First-principles data

We ran HSE06+SOC on SrAl2Ge2 (space group P-3m1, no. 164) and found that its thermopower of the undoped material at 300 K assuming DOS-proportional scattering is -3 uV/K, its thermopower of the undoped material at 600 K assuming DOS-proportional scattering is -16 uV/K and its thermopower of the undoped material at 900 K assuming DOS-proportional scattering is -29 uV/K.

We ran HSE06+SOC on Hg3BeTe4 (space group P-43m, no. 215) and found that its thermopower of the undoped material at 600 K assuming DOS-proportional scattering is -496 uV/K and its thermopower of the undoped material at 900 K assuming DOS-proportional scattering is -322 uV/K.

When HgSnS (space group Cmcm) is calculated with HSE06+SOC, the thermopower of the undoped material at 300 K assuming DOS-proportional scattering is 30 uV/K, the thermopower of the undoped material at 600 K assuming DOS-proportional scattering is 32 uV/K and the thermopower of the undoped material at 900 K assuming DOS-proportional scattering is 23 uV/K.

We ran HSE06+SOC on KMgSb (space group P4/nmm) and found that its thermopower of the undoped material at 900 K assuming DOS-proportional scattering is -788 uV/K.

We ran r2SCAN+SOC on Ag2CdSiTe2Se2 (space group C2, no. 5) (remark: The undoped crystal's own electrons and holes change the coefficient by 10 μV/K or more up to 10¹⁹ per cm³ at 900 K, and the second set's often at heavier doping and lower temperature too. Those values hang on the gap, and on giving electrons and holes the same relaxation time. r2SCAN usually makes a gap too narrow. HSE06 gives these bands a gap of 1.18 eV) and found that its thermopower of the undoped material at 600 K assuming DOS-proportional scattering is -612 uV/K and its thermopower of the undoped material at 900 K assuming DOS-proportional scattering is -394 uV/K.

When SrCaZnBi2 (space group Cmc21) is calculated with HSE06+SOC, the thermopower of the undoped material at 300 K assuming DOS-proportional scattering is -9 uV/K, the thermopower of the undoped material at 600 K assuming DOS-proportional scattering is -11 uV/K and the thermopower of the undoped material at 900 K assuming DOS-proportional scattering is -9 uV/K.

When Ag2Ga2Se3S (space group C2, no. 5) is calculated with HSE06+SOC, the thermopower of the undoped material at 900 K assuming DOS-proportional scattering is -894 uV/K.

We ran HSE06+SOC on LaCuTeS (space group P2_1/c, no. 14) and found that its thermopower of the undoped material at 600 K assuming DOS-proportional scattering is 4 uV/K and its thermopower of the undoped material at 900 K assuming DOS-proportional scattering is -68 uV/K.